Calculations on the gas-phase dissociative ionization e⁻ + TiMe3 → TiMe2 + CH3⁺ + 2 e⁻ with PBE0-D3(BJ)//ωB97X-D3(BJ) (remark: not checked against measurements) yield a 0 K thermochemical threshold energy of 12.66 eV.
Calculations on the reaction NH2* + aniline → NHPh* + NH3 on amorphous Si3N4 with 4.3 NH2 and 4.3 NH per nm² (1.16 nm² cell) with HSE06-D3(BJ)//r2SCAN+rVV10 (remark: not checked against measurements; its edge-sharing tetrahedra may be unusually reactive; one patch of a glass that a learned potential made; the slab has a lower form) yield an adsorbed-product state energy with respect to the isolated reactants of -0.86 eV, an overall energy change of reaction from isolated reactants to isolated products of -0.35 eV and a by-product desorption energy of 0.51 eV.
Calculations on the Σ7 (321)[-111] symmetric tilt grain boundary in bcc W (stretched perpendicular to the GB plane at 0 K, in-plane lattice parameters fixed, bicrystal of 60 sites, 5.5 Å minimum width, GBs 13 Å apart, energy cutoff of 450 eV, strain measured from the undoped bicrystal length, tension taken as positive) with RPBE (remark: not fully relaxed) yield a stress along the loading direction at 11.25% strain of 20.1 GPa and a stress along the loading direction at 12% strain of 14.9 GPa.
Calculations on the gas-phase reaction Co(CO)2(NO)(CNMe) → Co(CO)(NO)(CNMe) + CO (CNMe: methyl isocyanide) with a collision-limit estimate on r2SCAN-D4//PBE0-D3(BJ) (remark: not checked against measurements; the functionals disagree widely; the program warned about an electronic state) yield a log10 of an upper bound on the high-pressure rate constant in s⁻¹ at 200 °C of -2.3, a log10 of an upper bound on the high-pressure rate constant in s⁻¹ at 300 °C of 1.3 and a log10 of an upper bound on the high-pressure rate constant in s⁻¹ at 400 °C of 3.9.
Calculations on CH<sub>2</sub>C(CH)CH<sub>2</sub>O(ads) on Ru(10-15) with r2SCAN+rVV10//rev-vdW-DF2 (remark: the same calculation in rev-vdW-DF2 missed its lab check) yield a formation energy (gas-phase references: CH<sub>4</sub>, H<sub>2</sub>O, H<sub>2</sub>) of 3.13 eV.
Calculations on the metal with the most spin at an O vacancy (charge +1) in In-Ga-Zn oxide (amorphous, 1:1:4 metal atomic ratio) with LAK on r2SCAN geometries (remark: not checked against measurements; a learned potential made the glass; the isotropic part lacks core polarization; such forms are almost never the stable ones; some sites may ionize in a larger cell) yield an isotropic ⁶⁹Ga hyperfine coupling (mean over 9 sites where that is Ga) of 1713 MHz, an isotropic ⁶⁹Ga hyperfine coupling (lowest of 9 sites where that is Ga) of 970 MHz, an isotropic ⁶⁹Ga hyperfine coupling (highest of 9 sites where that is Ga) of 2506 MHz and a scatter (1σ) of the isotropic ⁶⁹Ga hyperfine coupling (over 9 sites where that is Ga) of 470 MHz.
Calculations on the gas-phase reaction HfCl4 + SiH(OSiH3)3 → HfHCl3 + SiCl(OSiH3)3 (second reactant: a molecular model of a hydride; surface modeled: silica) with ωB97X-D3(BJ) yield a ΔS<sub>r</sub>(T = 298 K, P = 1 bar) of 32.5 J/(mol K) and a ΣZPE(products) − ΣZPE(reactants) of -5.9 kJ mol⁻¹.
Calculations on interstitial Co (Co<sub>i</sub>) diffusion in monoclinic HfO<sub>2</sub> (path: the lowest for long-range travel along one line, charge +2) with DFT-r2SCAN (remark: a change of spin could lower the barrier; a rival form or path lies close; the supercell may bias an open shell's anisotropy; not checked against measurements) yield a lowest eigenvalue of the saddle-point elastic dipole tensor relative to the orientation-averaged ground state (positive for lattice expansion) of 0.8 eV, a middle principal value of the elastic dipole difference between the transition state and the orientational average of the ground state, positive for expansion of 8.6 eV and a ΔP<sub>max</sub>, largest principal elastic dipole of the transition state after subtracting the orientation-averaged ground-state dipole (positive for dilatation of the crystal) of 17.6 eV.
With PBEsol (partly with r2SCAN force constants) + T-matrix and Boltzmann transport, we obtain for a Zr-on-Al substitution (ZrAl) in alpha-Al<sub>2</sub>O<sub>3</sub> (q = +1, w/o free-carrier scattering, directional avg.) (remark: the same calculation in r2SCAN missed its lab check on dopants that give free carriers; the defect's scattering is probably a little low) a defect concentration for a 10% reduction in lattice thermal conductivity at room temperature of 2.2e+19 cm^-3 and a defect concentration for a 50% reduction in lattice thermal conductivity at room temperature of 4.3e+20 cm^-3.
Calculations on adsorbed Nb(CH<sub>3</sub>)Cl on Si-terminated NbSi<sub>2</sub>(10-12) with rev-vdW-DF2 yield an intramolecular Nb–Cl bond length of the adsorbed species of 2.33 Å.
Calculations on the Ni(111) surface with adsorbed single Ni atoms (surface cell area 0.85 nm²) with optB88-vdW//rev-vdW-DF2 (remark: not checked against measurements) yield a mean energy of formation per adsorbate from Ni(s) at 1.2 per nm² of 1.11 eV and a mean energy of formation per adsorbate from Ni(s) at 18.9 per nm² of 0.01 eV.
Calculations on the surface reaction CH<sub>3</sub>CH(CH)NCH_ads → CH<sub>3</sub>CHCH_ads + HCN_ads at the Al/Co-terminated (110) surface of CoAl with rev-vdW-DF2 yield a transition-state N–C bond length for the bond being broken of 1.89 Å, a modulus of the imaginary harmonic frequency of the transition structure on a rigid slab of 434 1/cm, a Q<sub>ads</sub>^TS (Bader, net) of -1.85 e and a change in forward activation energy on including zero-point energy of -0.10 eV.
Calculations on HF adsorbed on bare rutile SnO2(110) (coverage 0.78 per nm², reacted: split into F (on Sn) and H (on O), 1 F-H bond opened) with RPBE-D3//r2SCAN+rVV10 (remark: not checked against measurements; depends on the slab's thickness) yield an E<sub>ads</sub> for reactive adsorption from the gas phase (negative if exothermic) of -1.78 eV.
With r2SCAN+rVV10 in VASP, we obtain for pyrrole adsorbed on Si0.5Ge0.5(100)-(2×1), with one H on each dimer atom (molecular adsorption, coverage 0.82 nm⁻²) (remark: not checked against measurements; one random arrangement of the alloy) an E<sub>ads</sub> (negative for stable adsorption) of -0.33 eV.
With RPBE//r2SCAN+rVV10, we obtain for the reaction Co* + Al(CH3)3(g) → [1 Al in Co's place, with 1 CH3 adsorbed]* + Co(CH3)2(g) at a top Co atom (originally bonded to 5 O) on CoO(100) at zero adsorbate coverage (1.42 nm² surface cell) (remark: not checked against measurements) an energy of reaction for the conversion of -0.12 eV.
With B3LYP-D4/C-PCM, we obtain for the aqueous cleavage of the Si-O bond of Si(CH3)3-OSiH3 (a cluster model of a low-k organosilicate) by NH2OH (by its O) (associative attack at 1 molar etchant, with 3 more water molecules included explicitly) (remark: this method missed its lab check) a rise in G at 25 °C evaluated between the same two points as the ωB97M-V barrier of 121.8 kJ mol⁻¹.